Simulation summary

Compound, Symmetry, System, Theory, Remark, Enthalpy of formation [eV/atom], measured
BaS, "F-43m, cubic", -, r²SCAN, -, -2.14, BaS (Fm-3m): formation enthalpy -110 kcal/mol (298 K)
Mo3Co, "P4/mmm, tetragonal", -, r²SCAN, doubtful: it includes the strain energy of another functional's geometry, 0.14, -
Co2Zn3O5, P-1, -, PBE+U, -, -1.47, -
Cu2PbSnTe4, "I-4, tetragonal", -, PBEsol, -, -0.05, -
Ba3SnTa2O9, "P-3m1, trigonal", -, r²SCAN, doubtful: it includes the strain energy of another functional's geometry, -2.96, -
PbGe2C, "R3m, rhombohedral", -, AM05, -, 0.71, -
W3Mo3B2P2, "Amm2, orthorhombic", -, PBE, -, -0.25, -
WSnS4, P3m1, -, rev-vdW-DF2, -, -0.49, -
ordered Sn0.5Si0.5O2, "Imm2, orthorhombic", -, PBEsol, -, -2.01, -
AuLiGa2, "Fm-3m, cubic", -, PBE, -, -0.32, -
monoclinic Ga2O3, -, -, PBEsol, -, -1.89, formation enthalpy -1079 kJ/mol
MnFeNi6, "P4/mmm, tetragonal", -, PBE, doubtful: it includes the strain energy of another functional's geometry, -0.10, -
Al3P2As, "P3m1, trigonal", -, PBE+D3(BJ), doubtful: it includes the strain energy of another functional's geometry, -0.52, -
Ge2BiGaTe5, "P3m1, trigonal", -, rev-vdW-DF2, -, -0.14, -
IrNi3Sn4, "R3m, rhombohedral", -, PET-OMat-S (machine-learned potential), -, -0.10, -
BTaC2, P3m1, -, PBEsol, -, 0.59, -
TaNb5N6, Pmm2, -, PBEsol, -, -1.36, -
ordered K0.5Li0.5S, "P3m1, trigonal", -, PBEsol, -, -0.82, -
In2GaBi3, "C222, orthorhombic", -, PBEsol, -, 0.02, -
Sc2InGaS6, "R3, rhombohedral", -, LDA, -, -1.40, -
Cu2ScAlO4, "P2/m, monoclinic", -, LDA, -, -2.44, -
BiSbSe2Te, "R3m, rhombohedral", -, r2SCAN+D3(BJ), -, -0.27, -
ordered Si0.5Ge2.5N4, "Pm, monoclinic", -, r2SCAN+rVV10, doubtful: it includes the strain energy of another functional's geometry, -0.41, -
FeSnS3, "R3m, rhombohedral", -, rev-vdW-DF2, not the ground state, -0.41, -
Bi2Te3-type In2Te3, -, -, r2SCAN+D3(BJ), -, -0.37, "In2Te3 (F-43m): formation enthalpy -47.4 kcal/mol, or -0.411 eV/atom (298 K, combustion calorimetry)"
LiAlCl4, -, two-dimensional crystal, r2SCAN+rVV10, doubtful: it includes the strain energy of another functional's geometry, -1.87, -
Li5HfP3, "C2/c, monoclinic", -, PBEsol, doubtful: it includes the strain energy of another functional's geometry, -0.78, -
Li8SiGeO8, "Amm2, orthorhombic", -, LDA, doubtful: it includes the strain energy of another functional's geometry, -2.40, -
V3Re7, "P3m1, trigonal", -, MACE-MPA-0 (machine-learned potential), -, 0.10, -
KLiNb2O6, "R3m, rhombohedral", "ordering with R3m symmetry, 70% of pairs unlike", PBE, -, -2.31, -
PbZnH4, "P4/mmm, tetragonal", -, MACE-MPA-0 (machine-learned potential), doubtful: it relaxed to a cell whose proportions differ from the given one's by over 8%, 0.46, -
Nb2CSi, "R-3m, rhombohedral", -, r²SCAN, -, -0.46, -